DFT results

- MgCsAs [#129]: HSE06 computed minimum vertical gap between the valence and conduction bands 1.92 eV
- Li2MnO2 [P-3m1]: HSE06 computed minimum vertical gap between the valence and conduction bands 4.39 eV
- ZnLi2SiS4 [#31]: r2SCAN+rVV10 computed minimum vertical gap between the valence and conduction bands 3.41 eV
- CuAgCl2 [#166]: r²SCAN computed minimum vertical gap between the valence and conduction bands 1.92 eV
- RbAs [#14]: HSE06 computed minimum vertical gap between the valence and conduction bands 1.41 eV
- Lu2HfO5 [Cm]: HSE06 computed minimum vertical gap between the valence and conduction bands 4.74 eV
- NiCuO2 [#12]: r²SCAN computed minimum vertical gap between the valence and conduction bands 1.26 eV
- AlLuO3 [#161]: HSE06 computed minimum vertical gap between the valence and conduction bands 7.02 eV, volumetric mass density 8.27 g/cm^3; vs observed: AlLuO3 (perovskite, Pnma): density 8.34 g/cm³ (single crystal)